First-principles data

Calculations on lithium interstitial migration in corundum Al2O3 (q = +1) with r²SCAN yield a migration barrier in the (0 0 1) plane of 2.60 eV and an upper-bound estimate of the three-dimensional migration energy barrier of 2.64 eV.
With r2SCAN+U on a learned potential's paths, we obtain for vacancy-mediated calcium self-diffusion in Ti2CaO4 (space group Cmcm, No. 63) (ion charge: 2, path: the easiest) a migration energy barrier of 1.69 eV.
Calculations on Cd migration by the interstitial mechanism in CdGa4As4Se (space group R3m) (charge: 2, path: the easiest) with HSE06 on a learned potential's paths yield a migration energy barrier of 0.41 eV.
With RPA+ on r2SCAN's orbitals, we obtain for Pt migration by the interstitial mechanism in InP (zinc-blende, charge 0) a three-dimensional diffusion barrier of 0.85 eV.